Simulation summary

calcite-type MgCO3, +3% biaxial strain in the (0001) plane, other dimensions held; DFT-PBE; energy difference ΔE with respect to the unstrained lattice: 14.52 meV atom⁻¹; average in-plane stress (σxx + σyy)/2 (tensile > 0): 8.028 GPa